Calculations on an Al interstitial defect in GeAsSe (Pnna, No. 52) with r²SCAN+rVV10 with HSE06 band edges (remark: a lower state may be missing) yield a (-/+) thermodynamic transition level above the valence band edge of 1.50 eV and a (-/+) thermodynamic transition level below the conduction band edge of 0.77 eV. With dielectric-dependent range-separated hybrid r²SCAN, we obtain for O-for-Se substitution in suspended single-layer SnSe with puckered (phosphorene-like) structure (remark: the defect holds the carrier little better than the perfect sheet does; such values missed their lab check) a (2-/0) thermodynamic transition level above the valence band edge of 1.89 eV, a (2-/0) thermodynamic transition level below the conduction band edge of 0.30 eV and a vacuum-referenced (0/-2) charge transition level of -3.19 eV. With r²SCAN+rVV10 on r²SCAN geometries, we obtain for interstitial Ni in a-SiN:H with 20 at.% H (mean over cells' lowest sites) (remark: not checked against measurements; the glass is a bond-switching model) a (0/+) thermodynamic transition level above the valence band edge of 1.69 eV. With r2SCAN, we obtain for W on Ga's site in wurtzite GaN (P63mc) (in its lowest form at each charge) (remark: not checked against measurements) a (2+/3+) thermodynamic transition level above the valence band edge of 1.01 eV, a pressure coefficient of the (+3/+2) transition level relative to the valence band maximum of -16 meV/GPa and a pressure coefficient of the depth of the (+3/+2) charge transition level below the conduction band edge of 52 meV/GPa.